First-principles data

| formula | space group | theory | remark | E_form [eV atom⁻¹] |
|---|---|---|---|---|
| tetragonal PbCd3Se4 | I-42m | r2SCAN | - | -0.7 |
| tetragonal BeAg2SiSe4 | I-4 | OFR2 | doubtful: it includes the strain energy of another functional's geometry | -0.4 |
| triclinic Sr2CuAu3Sn4 | P1 | PBEsol | - | -0.5 |
| cubic Ca2CoWO6 | Fm-3m | r2SCAN | - | -2.5 |
| tetragonal AuCu4 | I4/mmm | r2SCAN | - | 0.0 |
| IrAlO4 | Cmmm | r2SCAN | - | -1.8 |
| V5Pt4Ni | P4/mmm | BEEF-vdW | doubtful: it includes the strain energy of another functional's geometry | -0.4 |
| tetragonal V2RuSi2 | P4/mbm | PBEsol | - | -0.5 |
| rhombohedral Sc4PdZnGa2 | R-3m | GAM | doubtful: it includes the strain energy of another functional's geometry | -0.6 |
| orthorhombic silicon mononitride | Pnnm | PET-MAD-S 1.6 (machine-learned potential) | - | -1.0 |
| cubic Nb8Ta3AlMo4 | Pm-3m | r2SCAN | - | -0.1 |
| cubic Mg3Cd5Si4 | P-43m | HSE06 | doubtful: it includes the strain energy of another functional's geometry | 0.1 |